NiAg in R-3m, +1.5% uniaxial strain along [0001] | EAM (force field) | elastic strain energy 1.464 meV per atom | uniaxial stress σ (positive in tension) 2.179 GPa
Zn₂HfSnO₆ in R3, #146, +1% strain applied along the [11-20] axis | GGA-PBEsol | elastic strain energy 0.735 meV per atom | uniaxial stress σ (positive in tension) 2.222 GPa
Mg₄SeTe₃ in P3m1, #156, (0001)-plane biaxial strain: +1.5% | GGA-PBE | elastic strain energy 2.740 meV per atom | average in-plane stress (σxx + σyy)/2 (tensile > 0) 0.887 GPa
SnSiO₄ in Cmmm, #65, (100)-plane biaxial strain: +0.8% | DFT-LDA | elastic strain energy 2.116 meV per atom | average in-plane stress (σxx + σyy)/2 (tensile > 0) 4.318 GPa